Simulation summary

compound; space group; case; functional; remark; result
TaVC2; P4/mmm; on the lattice of TaNbC2; PW91; -; calculated band gap E_g 0.00 eV
PbGe7; Pmm2; -; GFN1-xTB (tight binding); -; bulk modulus 64 GPa
Au2In3Sn; R3m; -; PBE+D3(BJ); doubtful: it includes the strain energy of another functional's geometry; E_form -0.18 eV/atom
BaTiTe2H2; Pmm2; -; DFT-PBE; -; "a 3.845 Å; b-axis length 4.200 Å; c-axis length 7.586 Å; density ρ 5.996 g/cm^3; mean nearest-neighbour (NN) spacing 2.355 Å; minimum first-shell distance around H 1.808 Å"